We ran DFT (r2SCAN) on RuTi₂B₂ (P4/mbm, tetragonal) (remark: doubtful) and found that its electron-phonon resistivity at 300 K is 29.1 μΩ cm.
We ran DFT (PBEsol) on Ga₄InP₅ (R3m, rhombohedral) (uniaxial strain ∥ [0001]: -1%) and found that its calculated minimum vertical band gap is 1.054 eV.
We ran PET-MAD-S 1.6 (machine-learned potential) on Zn₄ScCa (Pmmm, orthorhombic) (+1% (001) biaxial strain) and found that its cell volume per atom is 19.0 Å³/atom.
We ran DFT (LDA) on Al4PAs2Sb (R3m) and found that its E_form is -0.38 eV atom⁻¹.
When ScNa₂O₆Cl (R3̄, rhombohedral) is calculated with MACE-MPA-0 (machine-learned potential), the cell volume per atom is 11.1 Å³/atom.
When AlAuMg (Cmcm, orthorhombic) is calculated with DFT (PBEsol), the electron-phonon coupling strength λ is 0.475 and the average distance an electron travels between collisions at 300 K is 10.90 nm.
We ran DFT (PBEsol) on HgAlPSe (R3m) and found that its lowest optical phonon frequency at Γ (imaginary shown as negative) is 40.42 1/cm, its average lattice thermal conductivity at 300 K is 3.047 W/m-K and its phonon thermal conductivity κ_ph in the plane normal to c at 300 K is 3.609 W/m-K.
We ran B3LYP on In₂AsPSe₈ (P1, triclinic) and found that its calculated minimum vertical band gap is 1.846 eV.
When SnMg₂GeO₆ (R3, rhombohedral) is calculated with MACE-MPA-0 (machine-learned potential), the Voigt–Reuss–Hill shear modulus is 80.56 GPa, the Hill-averaged Young's modulus is 205.0 GPa, the maximum zone-centre phonon frequency ω_max of the modelled cell is 633.5 1/cm, the Hill-averaged Poisson ratio is 0.272, the polycrystalline longitudinal sound velocity is 7.093 km s⁻¹ and the transverse elastic wave velocity in the polycrystal is 3.968 km s⁻¹.
We ran hybrid DFT (HSE06) on CdHfSc₄ (P4/mmm, tetragonal) and found that its electronic density of states near the Fermi level (within about 0.2 eV) is 1.008 states/eV per atom.
When CdCa₂O₃ (P3̄m1, trigonal) is calculated with hybrid DFT (HSE06), the calculated minimum vertical band gap is 3.971 eV.
When CdMn₃N (Pm3̄m, cubic) is calculated with DFT (r2SCAN) (remark: not the ground state), the E_form is -0.31 eV atom⁻¹.
When Co₅As (Cmmm, orthorhombic) is calculated with DFT (PBEsol), the electronic density of states near the Fermi level (within about 0.2 eV) is 1.013 states/eV per atom, the spin polarization near E_F is -36.88 %, the Voigt–Reuss–Hill shear modulus is 91.61 GPa, the Hill-averaged Young's modulus is 241.0 GPa, the highest spin magnetic moment among all atomic sites is 1.448 Bohr magnetons and the Hill-averaged Poisson ratio is 0.316.
When KCsTe (F4̄3m, cubic) is calculated with DFT (r2SCAN), the cell parameter a is 8.636 Å, the mass density is 3.090 g/cm³, the average nearest-neighbor distance is 3.739 Å and the average distance from K to its 4 nearest neighbors is 3.739 Å.
We ran MS0 on InAl3P2SbAs (Amm2) and found that its CBM effective mass is 0.30 m_e.
When In₂Ni₄CaLa (P6̄m2, hexagonal) is calculated with DFT (PBEsol), the bulk modulus B is 63 GPa.
We ran DFT (PBEsol) on Sr2SnO2Se2 (C2/m) and found that its CBM effective mass is 0.24 m_e.
When Heusler SnCuRh₂ (Fm3̄m, cubic) is calculated with DFT (PBEsol), the E_form is -0.36 eV atom⁻¹.
We ran AM05 on Rb₂Cs₂Br₃I (Cmmm, orthorhombic) and found that its cell volume per atom is 48.4 Å³/atom.
When IrMo₂Si₃ (P4/mmm, tetragonal) (+3% biaxial strain in (110), no Poisson relaxation) is calculated with hybrid DFT (HSE06), the lowest optical phonon frequency at Γ (imaginary shown as negative) is -33.13 1/cm.
When Ag₂SiSn (P4/mmm, tetragonal) is calculated with hybrid DFT (HSE06) (remark: doubtful), the mean Fermi speed is 11.50 10⁵ m/s.
We ran DFT (PBEsol) on IrHf₂ (I4/mmm, tetragonal) and found that its θ_D from elastic constants is 241.3 K.
When Co₄AlTi₃ (Im3̄m, cubic) is calculated with DFT (r2SCAN), the electronic density of states near the Fermi level (within about 0.4 eV) is 0.458 states/eV per atom, the spin polarization near E_F is 79.08 %, the maximum zone-centre phonon frequency ω_max of the modelled cell is 337.6 1/cm and the highest spin magnetic moment among all atomic sites is 1.172 Bohr magnetons.
We ran PET-OMat-S (machine-learned potential) on ZnTl2 (I4/mcm) and found that its lowest optical phonon frequency at Γ (imaginary shown as negative) is 36.61 1/cm.